Within r²SCAN+rVV10, a slab model of the tetragonal Hf0.5Zr0.5O2 (100) surface (P42/nmc, free-standing, 8 cation layers) (Miller indices referred to a 3.6 × 3.6 × 5.2 Å cell, alternating Hf and Zr planes, under -3% biaxial strain, clean surfaces) (remark: not checked against measurements; the film left that phase as it relaxed, and what it became depends on the search) is found to have a vertical distance from cation layer 1 to cation layer 2, counted from the surface and averaged over the upper and lower faces of 1.837 Å, a vertical distance from cation layer 2 to cation layer 3, counted from the surface and averaged over the upper and lower faces of 2.010 Å, a vertical distance from cation layer 3 to cation layer 4, counted from the surface and averaged over the upper and lower faces of 2.023 Å and a vertical distance from cation layer 4 to cation layer 5, counted from the surface and averaged over the upper and lower faces of 1.969 Å.

a slab model of the tetragonal HfO2 (100) surface (P42/nmc, free-standing, 3 cation layers) (clean slab, indexed to a 3.6 × 3.6 × 5.2 Å bulk cell) was studied in r²SCAN+rVV10 (remark: not checked against measurements; the film left that phase as it relaxed, and what it became depends on the search), where its d_1,2 (cation layers numbered from the higher-E_vac surface) equals 1.584 Å and its d_2,3 (cation layers numbered from the higher-E_vac surface) equals 1.719 Å.